First-principles data

DFT (PBEsol) run on As2Pd2Sr (No. 129) finished: mass density = 7.687 g/cm^3, average distance from each atom to its closest neighbor = 2.675 angstrom, length of lattice vector a = 4.400 angstrom, c lattice constant = 10.05 angstrom, average distance from the Pd site to its first coordination shell = 2.535 angstrom
DFT (PBE) run on CHfNV (No. 123), (001) biaxial strain, ε = -1% finished: atomic volume = 10.6 A^3/atom
DFT (PBE) run on HfNb2N3 (I4/mmm) finished: mass density = 10.06 g/cm^3, average distance from each atom to its closest neighbor = 2.188 angstrom, length of lattice vector a = 3.149 angstrom, c lattice constant = 13.53 angstrom, average distance from the Nb site to its 6 nearest neighbors = 2.256 angstrom
DFT (PBE) run on Ba2O6ScTa (No. 25), (010) biaxial strain, ε = -2% finished: hole conductivity effective mass (directional harmonic mean) = 1.608 mₑ
DFT (PBE) run on TiTaAl2 (I4/mmm) finished: basal-plane resistivity scaling figure of merit (ρ_0λ) = 10.66 10⁻¹⁶ Ω m², product of resistivity and electron mean free path along the c direction = 10.77 10⁻¹⁶ Ω m²
DFT (PBE) run on ordered GaP0.8As0.2 (No. 160) finished: m_e* = 0.08 mₑ
DFT-LDA run on IrTe2 (P-3m1) finished: ΔH_f = -0.19 eV per atom
r²SCAN+D3(BJ)-ATM run on DyTlZn (No. 194), at the lattice parameters of LaZnTl finished: mean density of states in a window of roughly ±0.2 eV centred on E_F = 1.467 states/eV per atom, spin polarization near E_F = -71.61 %, largest atomic spin magnetic moment = 4.779 μB
DFT (r2SCAN) run on FeGaLa2O6 (No. 148), at the lattice parameters of La2FeAlO6 finished: largest atomic spin magnetic moment = 4.086 μB
SevenNet-l3i5+D3(BJ) (machine-learned potential) run on GeO7SiY2 (No. 12), ordered C2/m structure with 100% unlike-atom pairs finished: G_H = 49.15 GPa, Young's modulus (Voigt–Reuss–Hill average) = 130.8 GPa, highest zone-center phonon frequency of the computed cell = 994.8 cm^-1, energy relative to the ordered Cm structure = 0.298 meV per atom
DFT (r2SCAN) run on PdPtSi2 (No. 26), uniaxial strain ε = -2% along [001] finished: atomic volume = 14.8 A^3/atom
DFT-LDA run on NiAs-type CuSn, uniaxial strain ε = -3% along [0001] finished: mean density of states in a window of roughly ±0.2 eV centred on E_F = 0.301 states/eV per atom, mean Fermi speed = 12.16 10⁵ m/s, uniaxial stress σ (positive in tension) = -5.650 GPa
HSEsol run on ordered W0.25Mo0.75O3 (No. 6), strained +5.4% in shear between [100] and [001] finished: calculated E_gap = 2.57 eV
MACE-MPA-0 (machine-learned potential) run on As2Ga3Sb (No. 156) finished: elastic stiffness coefficient c44 = 23.59 GPa, polycrystalline Poisson's ratio ν (Hill average) = 0.282, estimated Vickers hardness (empirical correlation) = 3.984 GPa, aggregate compressional wave velocity V_P = 4.097 km s⁻¹, polycrystalline transverse sound velocity = 2.258 km s⁻¹, Debye temperature derived from elastic moduli = 253.8 K
DFT (PBEsol) run on GaPTa (No. 189) finished: atomic volume = 15.3 A^3/atom
DFT (PBEsol) run on Al2As6Ga3In (No. 157), (0001) biaxial strain, ε = +0.8% finished: calculated E_gap = 0.33 eV